DFT results

We ran LAK on r2SCAN geometries on an O atom (bonded to 1 In, 1 Ga and 2 Zn; 3.32 Å from the defect) at an O vacancy (charge 0; the missing O was bonded to 1 In and 3 Zn; nearest metals Zn at 1.7 Å, Zn at 1.9 Å, In at 2.0 Å, Zn at 2.5 Å and Ga at 3.5 Å) in amorphous InGaZnO4 (remark: such values missed their lab check; a learned potential made the glass; it may ionize in a larger cell) and found that its ¹⁷O NMR quadrupolar coupling parameter C_Q is -2.18 MHz.